DFT results

formula	space group	case	functional	E_surf [J/m²]
monoclinic Ge3SiTi2 (100) surface	C2	4.3 Å film	MACE-MPA-0 (machine-learned potential)	1.2